DFT results

We ran GGA-PBEsol on the zirconium titanium nitride Zr₂TiN₂ (C2/m) and found that its DOS within ~0.4 eV of E_F is 0.458 states/eV per atom.

We ran HSE on the scandium aluminum nitride ScAl₅N₆ (P31m) and found that its cell length a is 5.513 Å and its lattice parameter c is 4.988 Å.